Computed values

Task: estimate the transition-state theory on r2SCAN+rVV10 result for the etch step (*Si)SiBr3 + Br2(g) → *SiBr + SiBr4(g) (Br2 breaking the last Si-Si back bond) on Si(111) covered by 1 ML H (one per top Si atom) (in-plane supercell area: 1.15 nm2) (remark: this method missed its lab check on barriers; a lower path may exist).
Answer: log10 of the rate per empty site in s⁻¹ for gas-phase reactant at 1 Torr crossing the barrier at 25 °C -17.0, log10 of the rate per empty site in s⁻¹ for gas-phase reactant at 1 Torr crossing the barrier at 250 °C -8.9, log10 of the rate per empty site in s⁻¹ for gas-phase reactant at 1 Torr crossing the barrier at 600 °C -4.4, log10 of the rate constant (s⁻¹) from the adsorbed state at 25 °C -11.8, log10 of the rate constant (s⁻¹) from the adsorbed state at 250 °C -1.5 and log10 of the rate constant (s⁻¹) from the adsorbed state at 600 °C 4.0